## diffusion of the interstitial N along the (103)[010] symmetric tilt grain boundary in C11b MoSi2
DFT-PBEsol results
remark: not checked against measurements
E_segr vs the same defect in bulk MoSi2 (<0 = bound): -1.21 eV

## clean Al(111) single-crystal surface, ordered monolayer of the alcohol C10H5F17O (R-OH → RO* + ½ H2, R = 1H,1H,2H,2H-perfluorodecyl), packing density 2.9 molecules/nm², 1 per supercell
optB88-vdW on rev-vdW-DF2 geometries results
remark: this kind of calculation missed its lab check; such changes were mostly too negative; noisy by about 0.05 eV; a thicker slab binds a little more weakly
change in work function after coating (Δφ): -0.64 eV

## alpha-quartz SiO2, Zr_Si–Ge_Si center, charge -1, spin 1/2, about C1 symmetry, nucleus: Ge with 4 O at 1.80 to 1.95 Å, part of the defect and with the most spin
r2SCAN on HSE06 geometries results
remark: a lower, rearranged state exists; the isotropic part lacks core polarization
⁷³Ge isotropic HF parameter a: -771 MHz
⁷³Ge axial hyperfine parameter b (defined by A∥ = a + 2b): -16.4 MHz

## rutile TiO2 (P4_2/mnm), Ir_Ti, charge +3, spin 1, about D2h symmetry, nucleus: O with 1 Ir at 1.88 Å and 2 Ti at 2.09 Å, 1.88 Å from the atom with the most spin, mean of 4 alike
r2SCAN on HSE06 geometries results
remark: the ground state is unsure; in a test radical the isotropic part was over 25% off the all-electron value
¹⁷O isotropic hyperfine coupling constant: -13.7 MHz
¹⁷O anisotropic HFCC A_aniso (A∥ = A_iso + 2A_aniso): 9.41 MHz

## amorphous indium zinc oxide with an atomic In:Zn ratio of 1:3, O atom (bonded to 1 In and 3 Zn; 2.52 Å from the defect) at an O vacancy holding one H (charge -1; as H on metal; the missing O was bonded to 2 In and 2 Zn; nearest metals Zn at 2.1 Å, In at 2.2 Å, In at 2.3 Å, Zn at 2.8 Å and Zn at 3.0 Å)
LAK on r2SCAN geometries results
remark: such values missed their lab check; a learned potential made the glass; it may ionize in a larger cell; metals trap two of the electrons, and in HSE06 such forms are almost never as stable as charge +1
nuclear quadrupole coupling constant C_Q of ¹⁷O: 2.11 MHz

## w-AlN, Sc_Al–Ca_Al center, charge 0, spin 1/2, about C1 symmetry, nucleus: Al with 4 N at 1.86 to 1.90 Å, 1.9 Å from the atom with the most spin
PBEsol on HSE06 geometries results
remark: the isotropic part lacks core polarization
isotropic component of the aluminum-27 hyperfine interaction: -19.2 MHz
²⁷Al anisotropic hyperfine constant b (A∥ = a + 2b): 0.43 MHz

## polar orthorhombic (Pca21) ZrO2 with Ce on 12.5% of the cation sites, (111) film, 0% biaxial strain, Zr28Ce4O64 SQS cell, homogeneous polarization switching via the tetragonal phase
r2SCAN+rVV10 results
remark: not checked against measurements
polarization switching barrier: 25.0 meV per formula unit
energy difference between the reversed and initial states at fixed dopant positions: 2.9 meV per formula unit
ferroelectric polarization P_s along c, half of the total reversal 2P_s: 47.6 μC/cm2
P_s along the film normal: 27.7 μC/cm2

## the second transition state in the aqueous cleavage of the Si-Si bond of SiH(OH)-SiH2 in the ring SiH(OH)(SiH2)5 (a cluster model of amorphous silicon) by water, 3 further explicit waters, in pure water, direct path with no adduct; at this point: 2 H transfers
ωB97M-V/SMD//B3LYP-D4 results
IAO-derived charge of the silicon center: 1.23 e
q_IAO(leaving Si): -0.13 e

## 4H-SiC (P63mc), S on C's site next to a vacancy of Si, 4H polytype, charge +1, spin 3/2, on the hexagonal site of Si and the quasi-cubic site of C, about Cs symmetry
r2SCAN on HSE06 geometries results
remark: such values missed their lab check; a state with opposed spins is lower; the ground state is unsure; not corrected for spin contamination; values under 150 MHz may be the supercell's
axial ZFS D_SS from the spin-spin interaction alone: 1239 MHz
magnitude of the spin-spin contribution to the fine-structure parameter E: 7 MHz

## a-In–Ga–Zn–O with cation ratio In:Ga:Zn = 2:1:2, O atom (neighbours Zn at 1.92 Å (which has 4 O), Zn at 1.95 Å (4 O), Zn at 1.96 Å (4 O), In at 2.13 Å (5 O)), pristine structure from quench run 5
r2SCAN ΔSCF results
remark: not checked against measurements; a learned potential made the glass
oxygen 1s core-level binding energy minus its mean value in the film without defects: -0.31 eV

## HfO2 (Pca21), Ti on Hf's site next to Zr on Hf's site, charge +1, spin 1/2, about C1 symmetry, nucleus: Ti with 7 O at 1.88 to 2.27 Å, part of the defect, 2.15 Å from the atom with the most spin
DFT-HSE06 results
remark: transition-metal guests' couplings missed their lab check; a lower, rearranged state exists; the electron may be partly the host's own; the orbital term is left out, and may be large
⁴⁷Ti anisotropic hyperfine coupling b (A∥ = a + 2b): -0.26 MHz

## amorphous MgAl2O4, reaction Mg-O + HF → Mg-F + H-O of one molecule with one Mg-O bond, at one 2.01 Å bond picked for a low transition state, with the attacked Mg bonded to 5 O, and the leaving O to 2 Al and 1 Mg at angles of 98° and 151° to the bond, with the molecule beside it, before it reacts
r2SCAN+rVV10 results
remark: a learned potential made the glass; other bonds change too
Mg–O distance (attacked atom to leaving atom): 2.08 Å
distance of the molecule's fluorine atom from the attacked magnesium atom: 3.50 Å
distance between the F of the molecule and the transferred H: 1.02 Å
interatomic distance between the departing O and the migrating H: 1.43 Å

## gaseous LuS, name: lutetium monosulfide
binary-encounter-Bethe (BEB) theory on G0W0 levels//ωB97X-D3(BJ) results
remark: not checked against measurements
σ_ion (total, electron impact, 50 eV): 10.6 Å²
σ_ion (total, electron impact, 70 eV): 10.5 Å²
σ_ion (total, electron impact, 100 eV): 9.81 Å²
σ_ion (total, electron impact, 200 eV): 7.68 Å²
σ_ion (total, electron impact, 500 eV): 4.81 Å²
σ_ion (total, electron impact, 1000 eV): 3.16 Å²

## gas-phase dissociative electron attachment e⁻ + Ti(NHtBu)(OMe)3 → Ti(OMe)3⁻ + NHtBu
ωB97M-V//ωB97X-D3(BJ) results
remark: not checked against measurements
thermodynamic threshold energy at 0 K: 3.09 eV

## wurtzite ZnO (P63mc), As on O's site, net spin 1 μB at charge 0 and 0 μB at charge -1
HSE06 + one-dimensional multiphonon theory results
remark: other routes probably dominate; such values missed their lab check badly, and real capture can be far faster
electron capture cross-section σ_n at 300 K via direct multiphonon emission, defect charge q = 0 before capture: 2.3e-17 cm²
electron capture cross-section σ_n at 150 K via direct multiphonon emission, defect charge q = 0 before capture: 3.9e-17 cm²
electron capture cross-section σ_n at 450 K via direct multiphonon emission, defect charge q = 0 before capture: 1.6e-17 cm²
electron capture coefficient C_n at 300 K by direct multiphonon capture, initial charge state 0: 5.4e-10 cm³/s
thermal activation energy of σ_n near 300 K, electron capture at q = 0: -0.02 eV

## a-In–Ga–Zn–O with cation ratio In:Ga:Zn = 1:3:6, Zn atom (bonded to 4 O; 2.37 Å from the defect) at interstitial H (charge +1; as a hydroxyl; nearest metals Zn at 2.4 Å, Zn at 2.4 Å, Zn at 2.5 Å, Ga at 2.6 Å and Zn at 2.6 Å)
HSE06 on r2SCAN geometries results
remark: such values missed their lab check; a learned potential made the glass
electric quadrupole interaction constant C_Q(⁶⁷Zn): 26.5 MHz

## solid Fe(C5H4Cl)2 (C5H4Cl has SMILES Clc1cc[cH-]c1), molecular crystal in the C2/c structure, primitive cell of 2 formula units
r2SCAN+rVV10//rev-vdW-DF2 results
remark: the same calculation in rev-vdW-DF2 missed its lab check on differences between like compounds
electronic sublimation energy (no vibrational corrections): 105.2 kJ mol⁻¹
ΔH_subl at T = 298 K: 99.7 kJ mol⁻¹

## sodium- and indium-codoped wurtzite ZnO, with 16.7% and 16.7% of cation sites occupied, respectively, cell and ions relaxed to zero stress, single Zn32Na8In8O48 SQS cell
HSE06 on r2SCAN+rVV10 geometries results
remark: this method missed its lab check
calculated energy band gap (counting any defect levels): 1.5 eV

## ordered Hf0.5Zr0.5O2 (Pc), V_O–W_Hf center, polar orthorhombic phase, Hf and Zr in alternate (001) planes, charge 0, spin 1, on the O site with 2 Hf and 2 Zr at a mean 2.19 Å, about C1 symmetry, nucleus: Hf with 6 O at 2.01 to 2.22 Å, 3.52 Å from the atom with the most spin
DFT-HSE06 results
remark: hardly checked against measurements for such a metal; the isotropic part lacks core polarization
Hf-177 isotropic HFCC: -8.36 MHz
dipolar ¹⁷⁷Hf hyperfine coupling constant T (A∥ = a_iso + 2T): -0.64 MHz

## Rh (Fm-3m), pair of substitutional ruthenium (replacing rhodium) and interstitial oxygen atoms, separated by 3.19 Å, 2 host atoms adjacent to both, 4 Rh around O, 108-site supercell
DFT-r2SCAN results
change in relaxation volume upon pair formation: 0.0 Å³
greatest distance moved by a host atom: 0.27 Å
q_Bader(Ru): 0.22 e
minimum Ru-Rh distance: 2.66 Å
displacement of Ru from the ideal lattice site: 0.03 Å
q_Bader(O): -0.85 e

## rock salt Al0.67Sc0.33N with Ti on 8.33% of the cation sites and C on 8.33% of the anion sites, stress-free, one quasi-random Al28Sc16Ti4C4N44 cell
r2SCAN+rVV10 results
effective coordination of N atoms: 5.8
mean N bond length: 2.110 Å
effective coordination of C atoms: 5.8
mean C bond length: 2.096 Å

## alpha-Al2O3, Mn_Al, charge -1, spin 5/2, about C3 symmetry, nucleus: Al with 6 O at 1.83 to 2.02 Å, 2.82 Å from the atom with the most spin, mean of 3 alike
DFT-HSE06 results
remark: the isotropic part lacks core polarization
²⁷Al principal hyperfine constant A_ii (smallest in magnitude): -0.57 MHz
aluminum-27 A-tensor principal value ranked second by magnitude: -0.61 MHz
principal ²⁷Al hyperfine coupling of largest magnitude: 1.90 MHz

## Si-Si bond breaking in SiF2-Si by HF/H3O⁺ in water, edge site, ten-atom Si cage with H termination, (100)-face cluster model, 3 additional explicit water molecules, 1 M preassociated etchant, associative pathway
ωB97M-V/C-PCM//B3LYP-D4 results
remark: this method missed its lab check; the change with temperature is unreliable; B3LYP-D4 and ωB97M-V disagree, so the saddle may be misplaced
log₁₀(k_TST/s⁻¹) per bond (80 °C, [preassociated etchant] = 1 M): -7.6

## quartz-type GeO2, H_i–V_O center, charge -1, atom: O with 1 H at 0.97 Å, 2 Ge at 2.01 to 2.02 Å and 2 O at 2.52 to 2.53 Å, part of the defect
DFT-r2SCAN results
remark: the vacancy's electrons may be shared out unevenly
ground-state partial charge on oxygen from Bader analysis: -1.31 e
O Bader charge variation ΔQ with respect to the perfect lattice: -0.05 e